[DFT (r2SCAN)] hexagonal P3 V5 [P6_3/mcm, No. 193], neutral vanadium self-interstitial, 32-atom host supercell, P-rich regime: E_form = 3.41 eV
[DFT (PBEsol)] orthorhombic Co10 Ir5 Rh1 [C222, No. 21]: magnetic moment = 0.84 μB/atom
[hybrid DFT (HSE06)] rhombohedral Ag1 Br6 Na2 Sb1 [R3, No. 146], point defect V_Br^× (site 1 of 2), supercell of 40 atoms: calculated maximum gap around the Fermi energy = 1.581 eV, calculated HOMO-LUMO energy gap ΔEHL = 1.581 eV, net spin magnetisation per cell = 1 μB, highest spin magnetic moment among all atomic sites = 0.444 μB
[optPBE-vdW] (10-10)-oriented hexagonal Co3 Fe1 Y2 surface [P6_3/mmc, No. 194], thickness t = 4.4 Å (remark: doubtful: it includes the strain energy of another functional's geometry): E_surf = 1.37 J m-2
[SCAN+rVV10] monoclinic Cs1 Fe1 I3 [C2/m, No. 12]: hole effective mass mh* harmonically averaged over directions = 1.394 m0, highest spin magnetic moment among all atomic sites = 3.416 μB
[DFT (r2SCAN)] rhombohedral Cl6 Li1 Ti1 Tl2 [R-3, No. 148]: formation energy = -1.67 eV/atom
[DFT (LDA)] In5NP3As [Cm], (010) surface, 6.1 Å film: electron affinity (EA) = 4.54 eV
[DFT (PBEsol)] cubic As1 Mn1 Ru2 [Fm-3m, No. 225], point defect V_Ru^×, 32-atom supercell, referenced to the pure elements: E_form = 0.07 eV
[HISS] Ga3 In1 Se4, point defect V_In^× in a sheet, supercell of 32 atoms: calculated maximum gap around the Fermi energy = 1.863 eV, net spin magnetisation per cell = 1 μB, highest spin magnetic moment among all atomic sites = 0.277 μB
[B3PW91] monoclinic Cd1 O4 Si1 Zn1 [Cm, No. 8]: calculated maximum gap around the Fermi energy = 3.400 eV, calculated HOMO-LUMO energy gap ΔEHL = 3.400 eV
[vdW-DF-cx] TiAu2Zn2 [Cmcm], (110) surface, 8.2 Å film: N(E) within ~0.2 eV of EF = 0.708 states/eV per atom
[DFT (r2SCAN)] monoclinic Al1 Ga1 P2 [C2/m, No. 12]: volume = 20.7 Å³/atom
[hybrid DFT (HSE06)] TiNi4 [I4/m] (remark: doubtful: it includes the strain energy of another functional's geometry): formation energy = -0.17 eV/atom
[PET-OMat-S (machine-learned potential)] monoclinic I2 Pb3 S2 [C2/m, No. 12]: volume = 36.6 Å³/atom
[DFT (PBEsol)] MgZrGa2 [P4/mmm], Si substituting for Ga, 1 in 16: N(E) within ~0.4 eV of EF = 0.344 states/eV per atom
[DFT (r2SCAN)] NaAsS2 [Cc], neutral Na vacancy, 32-atom cell: mean outward displacement of first-shell atoms from the defect site = 0.007 Å, maximum host-atom displacement Δr_max = 0.085 Å